We ran PBEsol on La11Au12Bi16As [P1] and found that its shear elastic modulus is 35 GPa and its tensile modulus is 90 GPa.
When AlFe$_2$Sm [Pmma, no. 51] is calculated with r2SCAN, the shear elastic modulus is 50 GPa and the tensile modulus is 126 GPa.
We ran r2SCAN+rVV10 on SnPd$_2$As [P2$_1$/c, no. 14] and found that its shear elastic modulus is 23 GPa and its tensile modulus is 64 GPa.
When Y$_2$Sr$_3$Ge$_3$O$_{12}$ garnet is calculated with r2SCAN, the shear elastic modulus is 56 GPa and the tensile modulus is 145 GPa.
When InBa$_2$O$_3$F [P4/nmm, no. 129] is calculated with r2SCAN+rVV10, the shear elastic modulus is 39 GPa and the tensile modulus is 102 GPa.
In the lab, LiI (NaCl structure, Fm-3m) shows a Young's modulus of 27.45 GPa (polycrystal, 298 K, Voigt-Reuss-Hill average of single-crystal constants, from single-crystal elastic constants). In the lab, LiI (rock salt, Fm-3m) shows a shear modulus of 10.89 GPa (single crystal, 295 K, Hill average of single-crystal constants, ultrasonic pulse). When hexagonal lithium iodide is calculated with r2SCAN+rVV10, the shear elastic modulus is 5 GPa and the tensile modulus is 15 GPa.
When Cu3SbSe4 (I-42m) is measured, the shear modulus is 19 GPa (298 K) and the Young's modulus is 53 GPa (298 K). We ran r2SCAN+rVV10 on Cu$_3$SbSe$_4$ [I-42m, no. 121] and found that its shear elastic modulus is 23 GPa and its tensile modulus is 63 GPa.
When double perovskite CdSr$_2$TeO$_6$ is calculated with r2SCAN+rVV10, the shear elastic modulus is 54 GPa and the tensile modulus is 143 GPa.
When Ta$_3$YO$_9$ [P2$_1$/m, no. 11] is calculated with r2SCAN, the shear elastic modulus is 93 GPa and the tensile modulus is 231 GPa.
We ran r2SCAN+rVV10 on RhHg$_7$Cu$_{16}$Si$_8$Te$_{24}$S$_8$ [Cm, no. 8] and found that its shear elastic modulus is 24 GPa and its tensile modulus is 64 GPa.
When Co(H$_2$PO$_2$)Cl·H$_2$O [Pbca, no. 61] is calculated with r2SCAN+rVV10, the shear elastic modulus is 11 GPa and the tensile modulus is 29 GPa.
When Pd$_2$Nb$_5$ [I4/mmm, no. 139] is calculated with r2SCAN+rVV10, the shear elastic modulus is 45 GPa and the tensile modulus is 124 GPa.